DFT results

The (001) face of B20 PtAl (9.7 Å thin film) was studied in GGA-PBE (remark: doubtful: it includes the strain energy of another functional's geometry), where its γ_surf equals 1.4 J/m2.
Within GGA-PBEsol, the (10-10) face of WZ gallium arsenide (13.7 Å thin film) is found to have a γ_surf of 0.6 J/m2. As measured, GaAs (F-43m) has a surface energy of 0.87 J/m² ((110) face, fracture energy, fracture experiments).
The (100) face of In2AlAs3 [I-4m2] (4.3 Å thin film) was studied in LDA (remark: doubtful: it includes the strain energy of another functional's geometry), where its γ_surf equals 0.6 J/m2.
Within PET-OMAD-S (machine-learned potential), the (001) face of Pb3SeTe2 [Immm] (20.1 Å thin film) is found to have a γ_surf of 0.4 J/m2.
The (10-10) face of anti-NiAs-type niobium nitride (7.7 Å thin film) was studied in GGA-PBEsol (remark: doubtful: it includes the strain energy of another functional's geometry), where its γ_surf equals 2.6 J/m2.
The (11-20) face of PtAu [P-6m2] (9.7 Å thin film) was studied in r²SCAN, where its γ_surf equals 1.4 J/m2.
Within r²SCAN, the (11-20) surface of Ga2NP [R3m] (7.0 Å film) is found to have a γ_surf of 0.6 J/m2.
Within GGA-PBEsol, the (010) face of mohite (dicopper tin trisulfide) (17.1 Å thin film) is found to have a γ_surf of 0.5 J/m2.